First-principles data

At the PBEsol level, NaIn2GaI4 [P2/m] shows a Debye temperature from elastic wave velocities of 129.9 K.
At the HSE06 level, CsGdSeS [P2/m] shows a Debye temperature from elastic wave velocities of 220.4 K.
According to PBEsol, HfTiO4 [Cmmm] (on the lattice of HfGeO4) has a Debye temperature from elastic wave velocities of 548.0 K.
According to PBEsol, Y₂CrRu₂ [Immm] has a Debye temperature from elastic wave velocities of 284.2 K.